{"formula": "KBrCl2", "sg": "R-3m, rhombohedral", "xc": "HISS", "C44 [GPa]": 6.27}